Nb14WFe (P4/mmm) by r2SCAN meta-GGA => μ_Fe 2.38 μ_B
EuBa<sub>2</sub>SbO<sub>6</sub> (Fm-3m, No. 225) by r2SCAN meta-GGA => μ_Eu 5.90 μ_B
ZnEuIO<sub>6</sub> (P312, No. 149) by r2SCAN meta-GGA => μ_Eu 6.01 μ_B, μ_O -0.03 μ_B
IrCoS<sub>4</sub> (P2<sub>1</sub>/c, No. 14) by r2SCAN meta-GGA => μ_Co 1.68 μ_B, μ_Ir 0.07 μ_B
Zn2CrV3O8 (R-3) by r2SCAN+U => μ_Cr -2.41 μ_B, μ_V 1.52 μ_B
Sn<sub>2</sub>MgY<sub>2</sub> (Immm, No. 71) by r2SCAN meta-GGA => μ_Y 0.23 μ_B, μ_Mg 0.06 μ_B
NiRh4Ga3 (Pmmm) by r2SCAN meta-GGA => μ_Ni 1.04 μ_B
Os<sub>2</sub>FeO<sub>8</sub> (P-3, No. 147) by r2SCAN+rVV10 => μ_Fe 3.48 μ_B, μ_Os -0.34 μ_B
ReZnSr<sub>2</sub>O<sub>6</sub> (I4/m, No. 87) by r2SCAN meta-GGA => μ_Re 0.44 μ_B
CrSrAsO<sub>6</sub> (P312, No. 149) by r2SCAN+U => μ_Cr 1.01 μ_B, μ_O -0.04 μ_B
Pd<sub>3</sub>TiCa<sub>2</sub>As<sub>4</sub> (P-4m2, No. 115) by r2SCAN meta-GGA => μ_Ti 0.21 μ_B
C14H28CoN2O16P4 (P-1) by r2SCAN+rVV10 => μ_Co 2.61 μ_B
VRb<sub>2</sub>Cs<sub>3</sub>F<sub>9</sub> (P-1, No. 2) by r2SCAN+U => μ_V 0.79 μ_B
Fe5Sn (Cmmm) by r2SCAN meta-GGA => μ_Sn -0.08 μ_B
C<sub>8</sub>H<sub>8</sub>N<sub>6</sub>NiS<sub>2</sub> (P2<sub>1</sub>/c, No. 14) by r2SCAN+rVV10 => μ_Ni 1.57 μ_B
AgOsOCl4 (P-1) by r2SCAN+rVV10 => μ_Ag 0.11 μ_B
Pa<sub>3</sub>Ca<sub>5</sub>N<sub>8</sub> (R-3m, No. 166) by r2SCAN meta-GGA => μ_Pa 0.09 μ_B
PuTlNa<sub>2</sub>Cl<sub>6</sub> (R3, No. 146) by r2SCAN+rVV10 => μ_Pu 4.71 μ_B
IrNi<sub>3</sub>Mg<sub>2</sub> (R-3m, No. 166) by r2SCAN meta-GGA => μ_Ni 0.16 μ_B, μ_Ir 0.06 μ_B
Hf2Cr3Fe (C2/m) by r2SCAN meta-GGA => μ_Hf -0.27 μ_B, μ_Fe 2.20 μ_B
Rb2Pu3TiO12 (R-3) by r2SCAN+U => μ_Pu 1.93 μ_B
LiMnF4 (I41md) by r2SCAN+U => μ_Mn 3.29 μ_B
Cu<sub>2</sub>KCs<sub>2</sub>Cl<sub>6</sub> (C2/m, No. 12) by r2SCAN+rVV10 => μ_Cu 0.34 μ_B
VU<sub>2</sub>K<sub>3</sub>Te<sub>6</sub> (C2/m, No. 12) by r2SCAN+rVV10 => μ_U 2.53 μ_B, μ_V 2.63 μ_B
NaNpI4 (C2/m) by r2SCAN+rVV10 => μ_Np 3.83 μ_B
IrNi<sub>3</sub>La<sub>2</sub>Ge<sub>4</sub> (P-4m2, No. 115) by r2SCAN meta-GGA => μ_Ir 0.15 μ_B
Ca8Zn2In (Imm2) by r2SCAN meta-GGA => μ_Zn 0.14 μ_B, μ_In 0.04 μ_B
Zn<sub>2</sub>FeCr (P4mm, No. 99) by r2SCAN meta-GGA => μ_Fe 2.85 μ_B
MnCe2Na3S6 (C2/m) by r2SCAN meta-GGA => μ_Ce 0.59 μ_B, μ_Mn 4.44 μ_B
Li2BaNpF8 (C2) by r2SCAN meta-GGA => μ_Np 2.61 μ_B
NaCeAu2P2 (P-3m1) by r2SCAN meta-GGA => μ_Ce 1.00 μ_B
Co<sub>17</sub>Th<sub>2</sub> (R-3m, No. 166) by r2SCAN meta-GGA => μ_Th -0.38 μ_B